We ran MACE-MPA-0 (machine-learned potential) on kesterite-type Cu2ZnSnS4 and found that its E − E(Pmn21) is -5.44 meV per atom. When MgZnO2 (R-3m) is calculated with SCAN (remark: doubtful: it includes the strain energy of another functional's geometry), the E − E(Pmn21) is -11.34 meV per atom.